{"formula": "monoclinic Ga2AuZnMgSr", "sg": "C2/m", "xc": "LDA", "remark": "doubtful: it includes the strain energy of another functional's geometry", "formation energy referenced to the P-3m1 phases of SrMgZn2Ga2 and SrMgAu2Ga2 [meV/atom]": 0.003}